Calculated properties

Compound; System; Method; Remark; C_Q (e²qQ/h) of ⁷¹Ga [MHz]
InGaZnO₄ (amorphous, quench rate = 3 K/ps); "Ga atom (bonded to 4 O; 3.90 Å from the defect) at interstitial H (charge -1; as a hydroxyl; nearest metals Zn at 2.5 Å, Zn at 2.6 Å, Ga at 2.7 Å, Zn at 2.8 Å and Ga at 3.2 Å)"; LAK on r²SCAN geometries; "such values missed their lab check; a learned potential made the glass; metals trap two of the electrons, and in HSE06 such forms are almost never as stable as charge +1; includes a lasting rearrangement of the glass"; 16.2